According to r2SCAN with HSE06 band edges, S_i in ordered Mg0.75Hg0.25S [#31] (remark: further charges may be stable) has a (+4/+2) thermodynamic transition level above the valence band edge of 0.04 eV, a (+4/+2) thermodynamic transition level below the conduction band edge of 3.19 eV, a (+2/0) thermodynamic transition level above the valence band edge of 0.83 eV, a (+2/0) thermodynamic transition level below the conduction band edge of 2.39 eV, a (0/−2) thermodynamic transition level above the valence band edge of 2.82 eV and a (0/−2) thermodynamic transition level below the conduction band edge of 0.40 eV.
According to r2SCAN with HSE06 band edges, N_S in B2S4Sr [#14] (site 4e at 0.47 0.2 0.06, in the growth that favours it most) has a formation energy with the Fermi level at midgap of 1.45 eV.
According to r2SCAN meta-GGA, BiIn5(10-11) surface [#155] (In termination above In and Bi) has a work function φ of 3.90 eV.
At the r2SCAN+rVV10 with HSE06 band edges level, Cl_O in smirnite (Bi2O5Te) (site 4c at 0.21 0.25 0.35, in the growth that favours it most) shows a formation energy with the Fermi level at midgap of 0.54 eV.
At the r2SCAN meta-GGA level, neutral V_Al in Al6Ca10Ge9 [#166] (site 18h at 0.07 0.93 0.64, Al-rich) shows an energy of formation of 1.07 eV.
At the r2SCAN with HSE06 band edges level, La_Sr in pseudowollastonite-type O3SiSr (site 8f at 0.09 0.24 0.5, in the growth that favours it most) (remark: further charges may be stable) shows a formation energy with the Fermi level at midgap of -1.02 eV.
At the PBE0 level, the V_N-F_O complex in N2OSi2 [#36] (remark: F_O–v_N(0) can rearrange into a lower defect; F_O–v_N can rearrange into a lower defect) shows a (+2/0) thermodynamic transition level above the valence band edge of 2.54 eV and an acceptor ionization energy (0/−1) of 5.03 eV.
According to r2SCAN+rVV10, C16H20CoN14S2(101) surface [#2] (S termination above H, a half layer of H4N2, 2 C, C2HN and H) has a mean tensile surface stress (τ11 + τ22)/2 of 0.0 N/m.
According to r2SCAN meta-GGA, Gd2O15W4(010) surface [#2] (O termination above O and W) has an energy of occupied surface states above the valence band maximum of 0.77 eV and a mean tensile surface stress (τ11 + τ22)/2 of -0.2 N/m.
At the r2SCAN meta-GGA level, NbO5Ta(30-2) surface [#14] (a half layer of O termination above a half layer of O and NbO, from the bulk band edges) shows an ionization potential of 8.32 eV.
At the r2SCAN+rVV10 with HSE06 band edges level, Mg_Ga in ClGaTe [#58] (in the growth that favours it most) (remark: further charges may be stable) shows a formation energy with the Fermi level at midgap of 1.54 eV.
At the r2SCAN+rVV10 level, the (012) surface of Sb2F13 [P-1] (ending in F over F, F, Sb, F, F, F and F) (remark: The work function lies outside the usual range, so it may be wrong) shows a work function φ of 10.61 eV.
At the HSE06 hybrid DFT level, N on O's site in tetragonal SrSnO3 [I4/mcm] (site 4a at 0 0 0.25) (remark: further charges may be stable) shows a (+3/+2) thermodynamic transition level above the valence band edge of 0.87 eV, a (+3/+2) thermodynamic transition level below the conduction band edge of 2.61 eV, a (+2/0) thermodynamic transition level above the valence band edge of 1.32 eV, a (+2/0) thermodynamic transition level below the conduction band edge of 2.16 eV, an acceptor ionization energy (0/−1) of 2.24 eV and a (0/−1) thermodynamic transition level below the conduction band edge of 1.24 eV.
According to HSE06 hybrid DFT, the Sc_Hf-La_Zr complex in ordered Hf0.5Zr0.5O2 [#7] (an ordered alloy) (remark: the host may rearrange around La_Zr–Sc_Hf(+2); the host may rearrange around La_Zr–Sc_Hf(+1)) has a (+2/+1) thermodynamic transition level above the valence band edge of 0.40 eV and a (+2/+1) thermodynamic transition level below the conduction band edge of 5.19 eV.
At the HSE06 hybrid DFT level, ordered Mg0.5Cd0.5S(100) surface [#115] (CdS termination above MgS, from the bulk band edges) shows an ionization potential of 7.08 eV.
According to r2SCAN with HSE06 band edges, V_Hf in GeHf3O8 [#121] (site 2a at 0 0 0) (remark: further charges may be stable) has a number of unpaired spins in charge state +2 of 0.00, a number of unpaired spins in charge state -3 of 1 and a number of unpaired spins in charge state -4 of 0.00.
According to r2SCAN with HSE06 band edges, H_N in w-AlN has a number of unpaired spins in charge state +2 of 0.00, a number of unpaired spins in charge state 0 of 0.00, a number of unpaired spins in charge state -1 of 1 and a number of unpaired spins in charge state -2 of 0.00.
According to r2SCAN+rVV10, CrTe6V2 [#12] has a total magnetic moment per atom of 0.58 μB/atom.
According to r2SCAN meta-GGA, the (100) surface of CuTe2 [Pa-3] (ending in Te over Cu) has an E_surf of 0.18 J/m².
At the r2SCAN with HSE06 band edges level, F_O in O6ScY3 [#36] (site 8b at 0.16 0.01 0.27, in the growth that favours it most) (remark: further charges may be stable) shows a formation energy with the Fermi level at midgap of -1.65 eV.
At the r2SCAN meta-GGA level, Ca2Ni4P3Zn(100) surface [#115] (CaNi2P2 termination above CaNi2ZnP and, on the other side, CaNi2ZnP termination above CaNi2P2) shows an average surface energy of 1.19 J/m² and a mean tensile surface stress τ (in-plane average) of 2.3 N/m.
According to r2SCAN meta-GGA, La2MoN4(001) surface [#14] (LaN termination above N) has a mean tensile surface stress (τ11 + τ22)/2 of 0.5 N/m.
At the r2SCAN with HSE06 band edges level, Sc_Cu in Cu2InO4Sc [#164] (in the growth that favours it most) (remark: further charges may be stable) shows a formation energy with the Fermi level at midgap of 3.79 eV.
According to HSE06 hybrid DFT, O7PdS2(100) surface [#14] (Pd termination above a half layer of O and O, from the bulk band edges) has a conduction band minimum below the vacuum level of 5.31 eV.